First-principles data

elemental silicon (Si), substitutional Pd, charge +1, spin 1/2, about C3v symmetry, nucleus: Si with 4 Si at 2.35 to 2.37 Å, 7.83 Å from the atom with the most spin, mean of 3 alike by r2SCAN on HSE06 geometries => atomic spin population (Voronoi partitioning) 0.013 electrons
4H-carborundum, Cl atom occupying a C lattice site, 4H polytype, charge +2, spin 1/2, on the hexagonal site of C, about Cs symmetry, nucleus: Si with 3 C at 1.83 Å, 1 Cl at 2.50 Å and 3 Si at 2.62 to 2.63 Å, with the most spin by r2SCAN on HSE06 geometries => atomic spin population (Voronoi partitioning) 0.315 electrons